Simulation summary

With DFT-r2SCAN, we obtain for the wollastonite-type CaGeO₃ (001) surface (remark: perhaps lowered by a distortion) a surface formation energy of 0.70 J/m2. Calculations on the (10-11) surface of GaP (space group P63/mmc) with DFT-r2SCAN (remark: perhaps lowered by a distortion) yield a surface formation energy of 0.04 J/m2. When GaP (F-43m) is measured, the surface energy is 1.5 J/m² (single crystal, (110) face, indentation bend fracture). Calculations on the Sn₂CuCo₂Hf₂Li (01-18) surface (space group R3m, #160) (spin polarization neglected) with DFT-r2SCAN (remark: may be polar) yield a surface formation energy of 1.63 J/m2. With DFT-r2SCAN, we obtain for the Mo₃V₂ (02-21) surface (space group R-3m, #166) a surface formation energy of 3.28 J/m2.